Computed values

Q: What does a switching path give for ice VIII (water)?
A: The ideal switching field is 0.0 MV/cm.